compound, space group, system, theory, remark, surface energy σ [J m-2]
Zr3Ba2S8(42-1), C2/m, -, r²SCAN, -, 0.46
Cu3AsSe3S(20-1), Cm, -, r²SCAN, -, 0.31
Nb5Si3(100), I4/mcm, -, r²SCAN, -, 2.66
In3SbS6(100), P2_1/m, -, r2SCAN+rVV10, -, 0.41
Al4BaO7(31-1), C2/c, -, r²SCAN, -, 1.23
pyrophanite (TiMnO3), R-3, (0001)-oriented surface, r²SCAN, -, 0.92
Sr2Si5N8(110), Cc, -, r2SCAN+rVV10, may be polar, 2.30
Ta2Ge, Pnma, (001) surface, r²SCAN, -, 2.29
PdMnSb6(11-1), C2/m, -, r²SCAN, -, 0.63
AlYC(150), Cmcm, -, r²SCAN, -, 1.36
Mg2GeO4(20-21), P-3m1, -, r²SCAN, -, 1.45
Sc4S3(321), I-43d, -, r²SCAN, -, 1.17
MgGa2GeN4, Pmn21, (010) surface, r²SCAN, -, 1.82
Cd2K3SbO6(110), C2/m, -, r²SCAN, -, 0.73
Pd5InSe2, I4/mmm, (001) surface, r2SCAN+rVV10, -, 0.26
ordered Ta0.5Nb0.5(110), Cmmm, -, r²SCAN, -, 2.72